{"compound": "Au3Ag12In", "space_group": "P4/mmm", "method": "PBEsol", "DOS near EF (about ±0.4 eV) [states/eV per atom]": 0.272}
{"compound": "Hf₂Ge", "space_group": "I4/mcm", "method": "r2SCAN+SOC", "DOS near EF (about ±0.4 eV) [states/eV per atom]": 0.417}
{"compound": "Sc₄Ni₄Ga₃Si", "space_group": "P2/m", "method": "r2SCAN+rVV10", "DOS near EF (about ±0.4 eV) [states/eV per atom]": 0.651}
{"compound": "In₅AlN₅As", "space_group": "P1", "system": "neutral Va_In (site 3 of 5), supercell of 24 atoms", "method": "HSEsol+SOC", "remark": "doubtful: a missing or small moment may come from starting with too little spin, or none", "DOS near EF (about ±0.4 eV) [states/eV per atom]": 0.237}
{"compound": "Sc₅Ga₂Te", "space_group": "Fmmm", "system": "Zn_Ga, 1 out of 8", "method": "r2SCAN", "DOS near EF (about ±0.4 eV) [states/eV per atom]": 1.058}
{"compound": "VWSi4", "space_group": "P4/mmm", "system": "Ge substituting for Si (next to 5 Si, 1 V and 4 W), 1 in 16", "method": "optB88-vdW", "DOS near EF (about ±0.4 eV) [states/eV per atom]": 0.315}
{"compound": "Au₃AgSn₃", "space_group": "R3̄", "method": "r2SCAN", "DOS near EF (about ±0.4 eV) [states/eV per atom]": 0.339, "Hill-averaged shear modulus GH [GPa]": 11.22, "E_VRH [GPa]": 31.84, "elastic stiffness constant C11 [GPa]": 97.71, "elastic stiffness constant C12 [GPa]": 68.81, "elastic stiffness constant C13 [GPa]": 39.06}
{"compound": "Mo2C", "space_group": "Pbcn", "method": "HISS", "DOS near EF (about ±0.4 eV) [states/eV per atom]": 0.430}
{"compound": "Zr₆AuSn", "space_group": "Pm3̄", "method": "r2SCAN+SOC", "DOS near EF (about ±0.4 eV) [states/eV per atom]": 0.794}
{"compound": "HfPbS₂Te₂", "system": "2D sheet", "method": "PBEsol", "DOS near EF (about ±0.4 eV) [states/eV per atom]": 0.479}
{"compound": "MgLa₂Rh₃Ge₄", "space_group": "P4̄m2", "system": "K_La, 1 out of 8", "method": "r2SCAN", "DOS near EF (about ±0.4 eV) [states/eV per atom]": 0.589}
{"compound": "Y₃AuZn₂Al₃", "space_group": "P6̄2m", "method": "BEEF-vdW", "DOS near EF (about ±0.4 eV) [states/eV per atom]": 0.524}
{"compound": "Ti3GaC", "space_group": "R-3m", "method": "HSE06", "DOS near EF (about ±0.4 eV) [states/eV per atom]": 0.449}
{"compound": "NbWMoS₆", "space_group": "P3m1", "system": "neutral S_W, supercell of 36 atoms", "method": "rev-vdW-DF2", "DOS near EF (about ±0.4 eV) [states/eV per atom]": 0.366}
{"compound": "TlPdF3", "space_group": "Pm-3m", "system": "neutral Tl-on-Pd antisite, 40-atom cell", "method": "PBEsol", "DOS near EF (about ±0.4 eV) [states/eV per atom]": 0.226}
{"compound": "NbPdSi", "space_group": "Pnma", "system": "Li_Si, x_Li = 25%", "method": "optB88-vdW", "DOS near EF (about ±0.4 eV) [states/eV per atom]": 0.577}
{"compound": "famatinite-type Cu₃SbSe₄", "system": "Mg_Sb, 1 out of 4", "method": "HSE06", "DOS near EF (about ±0.4 eV) [states/eV per atom]": 0.342}
{"compound": "Hf₃ZrN₂", "space_group": "P3̄m1", "system": "O_N (next to 6 Hf), 1 out of 12", "method": "optPBE-vdW", "DOS near EF (about ±0.4 eV) [states/eV per atom]": 0.659}
{"compound": "ScRh₃Si₇", "space_group": "R3̄c", "system": "As_Si (8-fold site), 1 out of 28", "method": "r2SCAN", "DOS near EF (about ±0.4 eV) [states/eV per atom]": 0.247}
{"compound": "Hf₂TaS₅Te", "space_group": "P3m1", "system": "Ti_Hf (6-fold site), 1 out of 8", "method": "HSE06+D3(BJ)", "remark": "doubtful", "DOS near EF (about ±0.4 eV) [states/eV per atom]": 0.273}
{"compound": "SrPt₃Ga₄", "space_group": "P4/mmm", "system": "Ni_Pt (5-fold site), x_Ni = 8.33%", "method": "HSE06", "DOS near EF (about ±0.4 eV) [states/eV per atom]": 0.329}
{"compound": "La₂IrAu₃Al₄", "space_group": "C222", "system": "Ag_Au (4-fold site), 1 out of 9", "method": "PBEsol", "DOS near EF (about ±0.4 eV) [states/eV per atom]": 0.584}
{"compound": "hexagonal tungsten monocarbide", "space_group": "P6̄m2", "system": "Pb_W, 1 out of 18", "method": "HSE06", "DOS near EF (about ±0.4 eV) [states/eV per atom]": 0.145}
{"compound": "Ir₂MgAl", "space_group": "P4/mmm", "method": "PBEsol", "DOS near EF (about ±0.4 eV) [states/eV per atom]": 0.400, "Hill-averaged shear modulus GH [GPa]": 118.5, "E_VRH [GPa]": 298.4, "elastic stiffness constant C11 [GPa]": 373.0, "elastic stiffness constant C12 [GPa]": 106.6, "elastic stiffness constant C13 [GPa]": 137.9}